Within PBEsol ΔSCF on r2SCAN+rVV10 geometries, a surface Ru atom (bonded to H and 9 Ru, and to Si of the adsorbate; 0.1 Å above the adsorbate-free surface's top heavy atom; one of 2 alike) beside reacted SiH2I2 (split into Si (on Ru), 2 × H (on Ru) and 2 × I (on Ru)) on bare (0001)-oriented ruthenium surface (coverage = 0.99/nm2) (remark: its lab check passed, but had no case like this; other products may be lower) is found to have a core-level Ru 3d5/2 binding energy (from the Fermi level, calibrated to one measured line) of 279.68 eV and a core-level Ru 3d5/2 binding-energy shift (relative to the substrate's own line) of -0.32 eV.